DFT results

Task: estimate the r2SCAN result for Li2SnO3 [Cmc21, no. 36].
Answer: calculated smallest direct gap 2.707 eV

Q: What does PET-OMat-S+D3(BJ) (machine-learned potential) give for PbMg2Zn2SeTe4 [Cm, no. 8]?
A: The bulk modulus K is 40 GPa.